Computed values

* orthorhombic SrAl2SiO3N2 in P2_12_12_1: r2SCAN phonon cutoff frequency 1036 1/cm, highest LO phonon frequency at Γ 1036 1/cm, mean vibrational frequency 478 1/cm, Debye temp. (from avg. phonon frequency) 918 K, widest gap in the phonon density of states 40 1/cm, zero-point vibrational energy (ZPVE) 89.0 meV per atom
* orthorhombic MoN2F5 in Immm: r2SCAN+U+rVV10 phonon cutoff frequency 2413 1/cm, mean vibrational frequency 338 1/cm, Debye temp. (from avg. phonon frequency) 648 K, widest gap in the phonon density of states 1647 1/cm, zero-point vibrational energy (ZPVE) 62.8 meV per atom, specific heat c_v at 298 K 0.744 J/(g K)
* trigonal Cd3PCl3 in P-3m1: r2SCAN+rVV10 phonon cutoff frequency 395 1/cm, highest LO phonon frequency at Γ 395 1/cm, mean vibrational frequency 148 1/cm, Debye temp. (from avg. phonon frequency) 284 K, widest gap in the phonon density of states 57 1/cm, zero-point vibrational energy (ZPVE) 27.5 meV per atom
* Ba3NbAs3O in Pnma: r2SCAN+rVV10 phonon cutoff frequency 673 1/cm, highest LO phonon frequency at Γ 673 1/cm, mean vibrational frequency 161 1/cm, Debye temp. (from avg. phonon frequency) 310 K, widest gap in the phonon density of states 289 1/cm, zero-point vibrational energy (ZPVE) 30.0 meV per atom
* Ba(O2)2 in C2/c: r2SCAN (remark: has imaginary modes; may be too low, without LO-TO splitting) phonon cutoff frequency 1260 1/cm
* TiMnRhGe in F-43m: r2SCAN phonon cutoff frequency 353 1/cm, highest LO phonon frequency at Γ 343 1/cm, mean vibrational frequency 218 1/cm, Debye temp. (from avg. phonon frequency) 418 K, widest gap in the phonon density of states 0 1/cm, zero-point vibrational energy (ZPVE) 40.5 meV per atom
* orthorhombic ZnNiPt2O6 in Cmmm: r2SCAN+U phonon cutoff frequency 758 1/cm, highest LO phonon frequency at Γ 755 1/cm, mean vibrational frequency 404 1/cm, Debye temp. (from avg. phonon frequency) 775 K, widest gap in the phonon density of states 0 1/cm, zero-point vibrational energy (ZPVE) 75.1 meV per atom
* tetragonal Ta8W in I4/mmm: r2SCAN phonon cutoff frequency 174 1/cm, mean vibrational frequency 125 1/cm, Debye temp. (from avg. phonon frequency) 240 K, widest gap in the phonon density of states 0 1/cm, zero-point vibrational energy (ZPVE) 23.2 meV per atom, specific heat c_v at 298 K 0.133 J/(g K)
* AgBiMo2O8 in I-4: r2SCAN phonon cutoff frequency 884 1/cm, highest LO phonon frequency at Γ 878 1/cm, mean vibrational frequency 334 1/cm, Debye temp. (from avg. phonon frequency) 642 K, widest gap in the phonon density of states 308 1/cm, zero-point vibrational energy (ZPVE) 62.2 meV per atom
* rhombohedral magnesium hexafluorostannate (MgSnF6) in R-3: r2SCAN phonon cutoff frequency 667 1/cm, highest LO phonon frequency at Γ 667 1/cm, mean vibrational frequency 305 1/cm, Debye temp. (from avg. phonon frequency) 584 K, widest gap in the phonon density of states 54 1/cm, zero-point vibrational energy (ZPVE) 56.7 meV per atom
* trigonal Ba3PdSn2O9 in P-3m1: r2SCAN phonon cutoff frequency 758 1/cm, highest LO phonon frequency at Γ 758 1/cm, mean vibrational frequency 281 1/cm, Debye temp. (from avg. phonon frequency) 538 K, widest gap in the phonon density of states 76 1/cm, zero-point vibrational energy (ZPVE) 52.2 meV per atom
* BaScSe2F in P4/mmm: r2SCAN phonon cutoff frequency 456 1/cm, highest LO phonon frequency at Γ 438 1/cm, mean vibrational frequency 159 1/cm, Debye temp. (from avg. phonon frequency) 304 K, widest gap in the phonon density of states 24 1/cm, zero-point vibrational energy (ZPVE) 29.5 meV per atom
* Li4FeSbO6 in C2: r2SCAN+U phonon cutoff frequency 693 1/cm, highest LO phonon frequency at Γ 693 1/cm, mean vibrational frequency 368 1/cm, Debye temp. (from avg. phonon frequency) 705 K, widest gap in the phonon density of states 0 1/cm, zero-point vibrational energy (ZPVE) 68.4 meV per atom
* orthorhombic SrV3O7 in Pnma: r2SCAN+U phonon cutoff frequency 1062 1/cm, mean vibrational frequency 392 1/cm, Debye temp. (from avg. phonon frequency) 753 K, widest gap in the phonon density of states 225 1/cm, zero-point vibrational energy (ZPVE) 73.0 meV per atom, specific heat c_v at 298 K 0.571 J/(g K)
* monoclinic MgHgS2 in Cm: r2SCAN phonon cutoff frequency 388 1/cm, highest LO phonon frequency at Γ 388 1/cm, mean vibrational frequency 196 1/cm, Debye temp. (from avg. phonon frequency) 376 K, widest gap in the phonon density of states 27 1/cm, zero-point vibrational energy (ZPVE) 36.5 meV per atom
* SrLaCuTe2Se in Cmcm: r2SCAN+rVV10 phonon cutoff frequency 200 1/cm, highest LO phonon frequency at Γ 200 1/cm, mean vibrational frequency 106 1/cm, Debye temp. (from avg. phonon frequency) 203 K, widest gap in the phonon density of states 0 1/cm, zero-point vibrational energy (ZPVE) 19.6 meV per atom